Computed values

According to r2SCAN+rVV10, AuCa<sub>3</sub>Sb<sub>2</sub> (space group Pnma) has a minimum gold–antimony bond distance d<sub>min</sub> of 2.77 Å and a minimum calcium–gold bond distance d<sub>min</sub> of 3.02 Å.